Computed values

formula; space group; system; functional; result; measured
tetragonal GaB2N2P; I-4m2; +1.2% (001) biaxial strain; DFT-PBEsol; (001) out-of-plane strain -0.790 %; -
antifluorite Na2S; -; -; PW91; theoretical smallest direct gap 2.486 eV; -
chalcopyrite AgGaSe2; -; -; DFT-PBEsol; "lattice constant a 5.917 Å; unit cell dimension c 11.11 Å; crystal density 5.733 g cm⁻³; nearest-neighbor distance averaged over all atoms 2.470 Å"; a = 5.985, c = 10.9 Å (chalcopyrite, 298 K), density 5.7 g/cm³ (chalcopyrite, 298 K)
cubic BaCl2; Fm-3m; using the SrCl2 cell parameters; PET-OMAD-S+D3(BJ) (machine-learned potential); bulk modulus B 65 GPa; unstrained BaCl2 (Pnma): bulk modulus 47.2 GPa